Computed values

With vdW-DF2, we obtain for H2S(ads) on clean Ti(0001) (molecular adsorption, coverage 0.84 nm⁻²) (remark: at best metastable, as a reacted form is lower in r2SCAN+rVV10) a shortest S(adsorbate)-Ti(surface) bond length of 2.58 Å.